{"compound": "NaSbSe2", "space_group": "R-3m", "method": "r²SCAN+rVV10", "calculated lowest direct bandgap [eV]": 1.11, "experiment": "NaSbSe2 (Fm-3m): band gap = 1.3 eV (298 K, approximate)"}
{"compound": "Ba3Pu2O7", "space_group": "Cmc2_1, No. 36", "method": "HSE06", "calculated lowest direct bandgap [eV]": 2.89, "calculated band gap with SOC [eV]": 2.80}
{"compound": "W4Mo5Se6S36", "space_group": "P3, No. 143", "method": "HSE06+D3", "calculated lowest direct bandgap [eV]": 2.31, "calculated band gap with SOC [eV]": 2.17, "mass density [g/cc]": 4.06, "signed distance to the hull of all other phases (positive above) [meV atom⁻¹]": 60}
{"compound": "PbBi3Ge5O14(AsO4)", "space_group": "P1, No. 1", "method": "r²SCANh", "calculated lowest direct bandgap [eV]": 4.05, "mass density [g/cc]": 6.08}
{"compound": "Mg3B14C6N8", "space_group": "P-3, No. 147", "method": "HSE06", "calculated lowest direct bandgap [eV]": 2.58}
{"compound": "Li3Al3Sb2Te2Br2", "space_group": "P-4m2, No. 115", "method": "HSE06", "calculated lowest direct bandgap [eV]": 2.17}
{"compound": "NbRhSn half-Heusler", "method": "HSE06", "calculated lowest direct bandgap [eV]": 1.54, "calculated band gap with SOC [eV]": 1.28}
{"compound": "Ra2P2S6", "space_group": "R-3m, No. 166", "method": "HSE06", "calculated lowest direct bandgap [eV]": 3.35}
{"compound": "Cd4(NO3)F7", "space_group": "C2/m, No. 12", "method": "HSE06+D3", "calculated lowest direct bandgap [eV]": 3.37, "calculated band gap with SOC [eV]": 3.06, "mass density [g/cc]": 5.58, "signed distance to the hull of all other phases (positive above) [meV atom⁻¹]": 37}
{"compound": "TiTaV2O9I", "space_group": "P4/n", "method": "r²SCAN+rVV10", "calculated lowest direct bandgap [eV]": 1.04}
{"compound": "Ag2HgSiO4", "space_group": "Fmm2, No. 42", "method": "HSE06", "calculated lowest direct bandgap [eV]": 1.43, "calculated band gap with SOC [eV]": 0.99, "mass density [g/cc]": 7.22, "signed distance to the hull of all other phases (positive above) [meV atom⁻¹]": 64}
{"compound": "Cs6Cu3MnTa2Se4S8", "space_group": "Fddd, No. 70", "method": "HSE06", "calculated lowest direct bandgap [eV]": 1.23, "calculated band gap with SOC [eV]": 1.13}